Relaxed structures from a DFT study of the reaction Si2Cl6* → 2 SiCl3* on Si-terminated PtSi(011) (axes b < a < c) precovered with 5.7 Cl per nm²

They can include metastable forms and reference structures, such as a clean host or a free molecule. Learned potentials proposed many of the starting structures, and made any amorphous part.

A slab (Cl9Pt48Si48), relaxed in rev-vdW-DF2 with the first 48 atoms held:
105
Lattice="13.2958 0 0 -5.9615 11.8844 0 0 0 27.5" pbc="T T F"
Si 6.135 1.099 6
Si 12.101 1.52 6
Si 1.321 4.07 6
Si 7.286 4.491 6
Si -3.494 7.041 6
Si 2.472 7.462 6
Si 4.988 10.012 6
Si -2.342 10.433 6
Pt 3.877 0.831 6.859
Pt 8.06 2.352 6.859
Pt -0.938 3.802 6.859
Pt 3.245 5.323 6.859
Pt 7.544 6.773 6.859
Pt -1.569 8.294 6.859
Pt 2.729 9.744 6.859
Pt 6.912 11.265 6.859
Pt 10.164 0.376 7.21
Pt 1.167 1.826 7.21
Pt 5.35 3.347 7.21
Pt 9.648 4.797 7.21
Pt 0.535 6.318 7.21
Pt 4.834 7.768 7.21
Pt -4.279 9.289 7.21
Pt 0.019 10.739 7.21
Si 7.906 0.108 8.069
Si 10.422 2.658 8.069
Si 3.091 3.079 8.069
Si 5.607 5.629 8.069
Si -1.723 6.051 8.069
Si 0.793 8.601 8.069
Si 6.758 9.022 8.069
Si -4.021 11.572 8.069
Si 4.608 0.151 9.099
Si 7.124 2.701 9.099
Si -0.206 3.122 9.099
Si 2.31 5.672 9.099
Si 8.275 6.093 9.099
Si -2.505 8.643 9.099
Si 3.461 9.065 9.099
Si 5.977 11.615 9.099
Pt 0.567 0.984 9.958
Pt 4.866 2.433 9.958
Pt 9.049 3.955 9.958
Pt 0.051 5.405 9.958
Pt 4.234 6.926 9.958
Pt 8.533 8.376 9.958
Pt -0.58 9.897 9.958
Pt 3.719 11.347 9.958
Pt -2.692 6.405 10.245
Pt 6.938 0.47 10.268
Pt 11.177 1.951 10.252
Pt 2.13 3.438 10.266
Pt 6.367 4.928 10.273
Pt 1.526 7.904 10.269
Pt 5.798 9.379 10.255
Pt -3.259 10.866 10.261
Si 2.857 1.292 11.079
Si 8.933 1.646 11.075
Si -1.949 4.26 11.061
Si 4.127 4.614 11.078
Si 6.531 7.233 11.096
Si 1.701 10.209 11.077
Si 7.801 10.548 11.084
Si -0.728 7.6 11.151
Si -0.43 1.206 12.282
Si 5.535 1.623 12.29
Si 8.027 4.184 12.29
Si 0.744 4.593 12.264
Si 3.231 7.137 12.276
Si 9.208 7.564 12.287
Si -1.58 10.126 12.311
Si 4.385 10.546 12.275
Pt 10.515 0.972 13.038
Pt 10.057 5.341 12.996
Pt 5.215 8.335 13.023
Pt -3.95 9.882 13.05
Pt 1.558 2.391 13.059
Pt -1.215 3.38 13.15
Pt 5.702 3.931 13.076
Pt 0.911 6.901 13.056
Pt 2.452 9.327 13.149
Pt 0.414 11.302 13.068
Pt 3.581 0.419 13.17
Pt 7.841 1.896 13.172
Pt 3.038 4.854 13.17
Pt 7.26 6.367 13.2
Pt 6.677 10.81 13.155
Pt -1.759 7.861 13.319
Si 1.304 0.161 14.105
Si 3.812 2.709 14.12
Si 9.802 3.124 14.086
Si -0.933 5.643 14.088
Si 4.98 6.101 14.113
Si 7.434 8.663 14.141
Si 2.679 11.627 14.099
Si 0.232 9.075 14.167
Cl -2.813 7.899 15.536
Cl 0.898 0.374 16.113
Cl 4.151 2.447 16.137
Cl 9.426 3.357 16.097
Cl -0.556 5.296 16.079
Cl 4.511 6.299 16.11
Cl 3.111 11.392 16.099
Cl 7.319 8.651 16.194
Cl 0.167 9.311 16.204
